DFT results

| Formula | Symmetry | Case | Method | E_vac − E_VBM [eV] | measured |
|---|---|---|---|---|---|
| K6Ti2O7(10-2) surface | P21/c | outermost layer KO, subsurface K, from the bulk band edges | r2SCAN | 4.13 | - |
| Cu2MgSiSe2S2(113) surface | Fmm2 | outermost layer Cu, subsurface S, from the bulk band edges | HSE06 | 5.86 | - |
| CZTS(110) surface | Pmn21 | outermost layer S, subsurface Zn, from the bulk band edges | HSE06 | 5.51 | Cu2ZnSnS4 (I-4): ionisation energy 5.28 eV (single crystal, XPS) |
| CuAlGeS4(001) surface | I-4 | outermost layer Ge, subsurface 2 S, from the bulk band edges | HSE06 | 5.84 | - |
| BaMn2F6(10-11) surface | P-31m | outermost layer F, subsurface F and Mn, from the bulk band edges | r2SCAN+U | 5.63 | - |
| calcite-type iron borate(01-12) surface | - | outermost layer a half-occupied layer of BO, subsurface O, from the bulk band edges | r2SCAN+U | 8.26 | - |
| rubidium tungstate(20-1) surface | C2/m | outermost layer Rb, subsurface O, from the bulk band edges | HSE06 | 5.76 | - |
| PtSnSe4 | C2/m | (100) surface, ending in Se over Se and PtSn, from the bulk band edges | HSE06 | 5.59 | - |
| Na3La9O3(BO3)8(10-10) surface | P-62m | outermost layer a half-occupied layer of O, subsurface 2 La, from the bulk band edges | HSE06 | 6.93 | - |
| 6H-silicon carbide(11-20) surface | P63mc | outermost layer SiC, subsurface SiC, from the bulk band edges | r2SCAN | 6.12 | SiC (cubic, F-43m): ionisation energy 7 eV (photoemission threshold) |
| Mg2TaN3(111) surface | C2/m | outermost layer MgTaN2, subsurface N, from the bulk band edges | HSE06 | 4.66 | - |
| Li3RhH6 | Pnma | (100) surface, ending in Li over LiH2, from the bulk band edges | HSE06 | 6.08 | - |
| Ba3Cu2O5(112) surface | Immm | outermost layer a half-occupied layer of BaO, subsurface Cu, from the bulk band edges | HSE06 | 4.53 | - |
| FePdTeO6(101) surface | P42nm | outermost layer FeO, subsurface O, from the bulk band edges | HSE06 | 6.61 | - |
| MgHg2S3 | Imm2 | (010) surface, ending in HgS over MgS, from the bulk band edges | HSE06 | 6.70 | - |
| AgMg2InSe4(110) surface | I-42m | outermost layer AgInSe2, subsurface Mg2Se2, from the bulk band edges | r2SCAN+rVV10 | 6.17 | - |